Calculated properties

We ran r2SCAN+rVV10 on BaSrMgSe3 (space group Pnma) and found that its mean phonon frequency (Ba) is 88 cm-1, its mean phonon frequency (Sr) is 102 cm-1, its mean phonon frequency (Mg) is 265 cm-1 and its mean phonon frequency (Se) is 123 cm-1. We ran r2SCAN on MgGe2O5 (space group P-1) and found that its mean phonon frequency (Mg) is 304 cm-1, its mean phonon frequency (Ge) is 291 cm-1 and its mean phonon frequency (O) is 505 cm-1. We ran r2SCAN+rVV10 on Al2TeSe4 (space group I4/m) and found that its mean phonon frequency (Al) is 303 cm-1, its mean phonon frequency (Te) is 93 cm-1 and its mean phonon frequency (Se) is 145 cm-1. We ran r2SCAN+U on natalyite (NaVSi2O6) and found that its mean phonon frequency (Na) is 204 cm-1, its mean phonon frequency (V) is 302 cm-1, its mean phonon frequency (Si) is 590 cm-1 and its mean phonon frequency (O) is 518 cm-1. When Sr3V2O3S4 (space group P6_3) is calculated with r2SCAN, the mean phonon frequency is 256 cm-1, the Debye temperature of the mean phonon frequency is 491 K, the widest phonon gap is 324 cm-1, the zero point energy is 47.6 meV/atom and the isochoric specific heat at 298 K is 0.474 J/(g K). When CsB3H8 (space group Cmcm) is calculated with r2SCAN, the mean phonon frequency (Cs) is 50 cm-1, the mean phonon frequency (B) is 594 cm-1 and the mean phonon frequency (H) is 1336 cm-1. We ran r2SCAN on Li8CeO6 (space group R-3) and found that its mean phonon frequency (Li) is 422 cm-1, its mean phonon frequency (Ce) is 168 cm-1 and its mean phonon frequency (O) is 361 cm-1. We ran r2SCAN on CaMg(TeO3)2 (space group C2/c) and found that its mean phonon frequency (Ca) is 222 cm-1, its mean phonon frequency (Mg) is 326 cm-1, its mean phonon frequency (Te) is 173 cm-1 and its mean phonon frequency (O) is 410 cm-1.